compound; space group; case; method; remark; result; measured
Ag2O3 (silver sesquioxide); Fdd2, orthorhombic; (010) surface plane, 6.5 Å thick film; r2SCAN meta-GGA; -; surface energy per unit area 1.22 J/m²; -
Nb2Cr2CN; P4mm; (110) surface, 8.5 Å film; RPBE; doubtful: it includes the strain energy of another functional's geometry; surface energy per unit area 1.49 J/m²; -
Cd3Zn3S4Se2; P3m1; Al substituting for Cd (site 2 of 3), 1 in 9; DFT (PBEsol); doubtful; energy of substitution 0.09 eV; -
Bi2O2Se; I4/mmm; neutral O interstitial, 25-atom cell; HSE06@PBE; -; "theoretical maximum bandgap in the neighbourhood of the Fermi energy 1.081 eV; theoretical ε(lowest unoccupied) − ε(highest occupied) 1.081 eV"; -
HfTe2; P-3m1; Cl substituting for Te, 1 in 18; PBE+D3(BJ); -; "cell parameter a 3.866 Å; unit-cell parameter c 6.604 Å; doped-site bond distance d_avg, averaged over the 3 nearest neighbours 2.677 Å; volume change per atom -0.319 %"; -
NbAs (niobium monoarsenide); I4_1md, tetragonal; -; DFT (PBEsol); -; formation energy -0.74 eV/atom; -
WC-type chromium monocarbide(11-20); -; 8.0 Å thick film; DFT (PBEsol); doubtful; density of states N(E) averaged over approximately EF ± 0.2 eV 0.652 states/eV per atom; -
WZ aluminium arsenide; -; neutral vacancy on the arsenic sublattice, As-rich limit, 36-atom supercell; DFT (PBE); doubtful: it includes the strain energy of another functional's geometry; defect formation enthalpy ΔHf 3.61 eV; -
Mg3P2 (trimagnesium diphosphide); Pn-3m, cubic; (111) surface plane, 10.4 Å thick film; revPBE+D3; -; electron affinity χ 2.46 eV; -
AlZr2C MAX phase(11-20); -; 4.9 Å thick film; DFT-LDA; -; "average nearest-neighbor distance 2.301 Å; distance between the top and bottom atomic planes of the slab 3.113 Å; shortest interatomic distance d_min 2.148 Å"; -
CsK3Hg4Sb4; P2/m; In substituting for Hg (site 1 of 2), 12.5% In; DFT (PBE); -; theoretical ε(lowest unoccupied) − ε(highest occupied) 0.000 eV; -
NbBiLiKO6; R3, rhombohedral; -; DFT (PBE); -; formation energy -1.80 eV/atom; -
HgCd2SeTe2(11-20); P3m1, trigonal; 6.8 Å thick film; HSE06 hybrid DFT; -; electron affinity χ 3.96 eV; -
MnCuSe2(11-20); R-3m, rhombohedral; 5.6 Å thick film; DFT (PBE); -; "density of states N(E) averaged over approximately EF ± 0.2 eV 0.442 states/eV per atom; spin polarization near EF 53.04 %; largest local spin magnetic moment μ_spin 4.153 μB"; -
Ga13Ge2; R-3m, rhombohedral; -; r2SCAN+SOC; doubtful; density of states N(E) averaged over approximately EF ± 0.4 eV 0.250 states/eV per atom; -
ordered Sn0.5Ge0.25Si0.25O2; C2, monoclinic; neutral vacancy on the oxygen sublattice (site 1 of 4), 24-atom supercell, referenced to the pure elements; r2SCAN meta-GGA; -; defect formation enthalpy ΔHf 3.67 eV; -
FeB-type manganese monoboride(001); -; 6.1 Å thick film; DFT (PBEsol); -; theoretical band gap Eg 0.00 eV; bulk MnB (Pnma): band gap 0 eV (a metal, no gap)
VMo3Te8; Pm; -; r2SCAN+D3(BJ); -; density of states N(E) averaged over approximately EF ± 0.4 eV 0.359 states/eV per atom; -
NiAs-type SnCu; P63/mmc; (10-10) surface, 7.1 Å film; DFT (PBEsol); -; "average nearest-neighbor distance 2.540 Å; distance between the top and bottom atomic planes of the slab 5.408 Å; shortest interatomic distance d_min 2.475 Å"; -
alpha-VSr2O4; -; neutral vacancy on the vanadium sublattice, 35-atom host supercell; DFT (PBEsol); -; "mean outward relaxation of the nearest neighbours around the defect 0.155 Å; maximum change in position of a host atom 0.330 Å"; -
ordered Ge0.125Si0.875; Pm, monoclinic; boron-on-silicon substitution (site 1 of 7), 1/28 substitution; PET-MAD-S 1.6 (machine-learned potential); -; energy of substitution 0.60 eV; -
ordered In0.375Ga0.625P0.75As0.125Sb0.125; Cm, monoclinic; -; AM05; -; E_mix (ref. In8P6AsSb and Ga8P6AsSb, both Cm) 20.68 meV/atom; -
ordered In0.75Ga0.25As0.5Sb0.5; Pm, monoclinic; tin-on-antimony substitution (4-fold site), 25% Sn doping; r2SCAN meta-GGA; -; density of states N(E) averaged over approximately EF ± 0.4 eV 0.355 states/eV per atom; -
ordered GeS0.5Te0.5; Cm, monoclinic; -; DFT (PBE); -; V/N 24.6 Å³ per atom; -
Ta3CN2(010); Amm2, orthorhombic; 9.2 Å thick film; PET-OMAD-S (machine-learned potential); -; surface energy per unit area 3.21 J/m²; -
ordered Cs0.5K1.5Se3; Cm, monoclinic; -; DFT-LDA; -; V/N 28.8 Å³ per atom; -
Mo2WTa2; C2/m, monoclinic; -; PET-OMAD-S (machine-learned potential); -; bulk modulus B0 235 GPa; -
ordered W0.5Mo0.5Se2; C2/m, monoclinic; nanosheet, 1 layer thick; PBE+D3(BJ); -; electron affinity χ 3.65 eV; -
Cd2P3Cl; C2/c; (001) surface, 3.8 Å film; SevenNet-l3i5+D3(BJ) (machine-learned potential); doubtful; surface energy per unit area 0.52 J/m²; -
wurtzite-derived zinc silicon nitride(100); -; 13.1 Å thick film; DFT-LDA; -; electron affinity χ 3.41 eV; -
Cr2Se2Te; R3m, rhombohedral; -; rev-vdW-DF2; -; largest local spin magnetic moment μ_spin 3.015 μB; -
AgCl; -; (110) film, about 10 Å thick, with Au for the outermost Ag; vdW-DF-cx; -; ionization potential (IP) 5.63 eV; -